Calculations on monoclinic AlBN<sub>2</sub> (Cm, monoclinic) ((001) biaxial strain, ε<sub>∥</sub> = +1%, ε<sub>⊥</sub> = 0) with DFT-LDA yield a theoretical band-gap energy of 2.8 eV. Calculations on MoW2 (I4/mmm) with PET-OMAD-S (machine-learned potential) yield an average volume per atom of 16 Å³/atom.